MnNiO$_6$Ti$_2$ [#146], Au$_{Ni}$, 1/4 substitution; r2SCAN meta-GGA; total magnetic moment per cell: 13 μ_B; largest atomic spin magnetic moment: 3.975 μ_B
thortveitite-type yttrium pyrosilicate, Sb$_{Si}$, 1/6 substitution; r2SCAN meta-GGA; total magnetic moment per cell: 1 μ_B; largest atomic spin magnetic moment: 0.230 μ_B
MoSSe, As$_{S}$ in a sheet, 14.3% As-doped; DFT (PBEsol) (remark: doubtful: the moment doesn't fit the electron count, so bands are partly filled on this k-mesh); total magnetic moment per cell: 0.568 μ_B; largest atomic spin magnetic moment: 0.059 μ_B
BiBr$_3$ (bismuth bromide) [#12], Pb$_{Bi}$, 1/8 substitution; rev-vdW-DF2 (remark: doubtful: the moment doesn't fit the electron count, so bands are partly filled on this k-mesh); total magnetic moment per cell: 0.847 μ_B; largest atomic spin magnetic moment: 0.124 μ_B
AsCd$_2$O$_7$V [#8], neutral H$_{i}$, 33-atom simulation cell; DFT-LDA; total magnetic moment per cell: 0.997 μ_B
Al$_2$InO$_6$Sc [#146], Ti$_{Al}$ (site 1 of 2), 1/8 substitution; r2SCAN meta-GGA (remark: doubtful); total magnetic moment per cell: 1 μ_B
ordered WSe$_{0.25}$Te$_{1.75}$ [#6], Fe$_{W}$ (site 1 of 4), 1/8 substitution; r2SCAN meta-GGA; total magnetic moment per cell: 2.016 μ_B; largest atomic spin magnetic moment: 2.694 μ_B
In3Al2P4Sb [P1], neutral In vacancy (next to 4 P), 30-atom cell; DFT (PBEsol) (remark: doubtful); total magnetic moment per cell: 0.329 μ_B; largest atomic spin magnetic moment: 0.051 μ_B
CdP$_2$ (cadmium diphosphide) [#33], neutral v$_{P}$ (site 1 of 2), 24-atom simulation cell; DFT (PBE) (remark: doubtful: the moment doesn't fit the electron count, so bands are partly filled on this k-mesh); total magnetic moment per cell: 0.895 μ_B; largest atomic spin magnetic moment: 0.150 μ_B
Ge3N4 [I-43d], C substituting for N, 6.25% C; r²SCAN+D3(BJ); total magnetic moment per cell: 1 μ_B; largest atomic spin magnetic moment: 0.460 μ_B
ordered Hf$_{0.5}$Zr$_{0.5}$O$_2$ [#50], Bi$_{Zr}$, 1/4 substitution; DFT (PBE); total magnetic moment per cell: 0.999 μ_B; largest atomic spin magnetic moment: 0.163 μ_B
ordered In$_{0.5}$GaAl$_{0.5}$O$_3$ [#146], neutral v$_{In}$, 40-atom simulation cell; DFT (PBE); total magnetic moment per cell: 3 μ_B; largest atomic spin magnetic moment: 0.452 μ_B
Li2Cr3TeO8 [R-3m], In substituting for Cr, 1 in 6; mBJ; total magnetic moment per cell: 13 μ_B; largest atomic spin magnetic moment: 2.702 μ_B
half-Heusler PtSnTi [#216], neutral Ti$_{Pt}$, 24-atom simulation cell; MS2; total magnetic moment per cell: 4 μ_B; largest atomic spin magnetic moment: 1.280 μ_B
Al8As7Sb [C2], Sn substituting for As (site 1 of 4), 3.57% Sn; r2SCAN meta-GGA; total magnetic moment per cell: 1 μ_B; largest atomic spin magnetic moment: 0.109 μ_B
ZnCr$_2$O$_4$ (zinc chromite) [#141], neutral Li$_{i}$, 28-atom simulation cell; DFT-LDA (remark: doubtful); total magnetic moment per cell: 0.028 μ_B; largest atomic spin magnetic moment: 2.722 μ_B
zinc-blende GeC [F-43m], P substituting for C, 6.25% P; PBEsol+D3(BJ) (remark: doubtful); total magnetic moment per cell: 0.032 μ_B; largest atomic spin magnetic moment: 0.001 μ_B
Ge5Si [P-3m1], In substituting for Ge (site 3 of 5), 10% In; HSE06 hybrid DFT (remark: doubtful); total magnetic moment per cell: 0.000 μ_B; largest atomic spin magnetic moment: 0.000 μ_B
BBe$_2$CsF$_2$O$_3$ [#155], neutral v$_{Be}$, 36-atom simulation cell; DFT (PBE); total magnetic moment per cell: 2 μ_B; largest atomic spin magnetic moment: 0.322 μ_B
3C-silicon carbide, P$_{C}$, 1/16 substitution; DFT (PBEsol) (remark: doubtful); total magnetic moment per cell: 0.326 μ_B; largest atomic spin magnetic moment: 0.003 μ_B
LiNbO3-type lithium tantalate, Hf$_{Ta}$, 25% Hf-doped; DFT (PBE); total magnetic moment per cell: 0.997 μ_B; largest atomic spin magnetic moment: 0.182 μ_B
beta-Sn3N4 [P63/m], Ge substituting for N (site 2 of 2), 1 in 16; HSEsol (remark: doubtful); total magnetic moment per cell: 0.500 μ_B; largest atomic spin magnetic moment: 0.022 μ_B
ordered In$_{0.75}$Al$_{0.25}$N [#6], neutral v$_{In}$ (site 2 of 3), 32-atom simulation cell; PBE+D3(BJ); total magnetic moment per cell: 3 μ_B; largest atomic spin magnetic moment: 0.752 μ_B
In3Al2AsP4 [P1], Ti substituting for In (site 1 of 3), 1 in 9; DFT (PBE); total magnetic moment per cell: 0.998 μ_B; largest atomic spin magnetic moment: 0.730 μ_B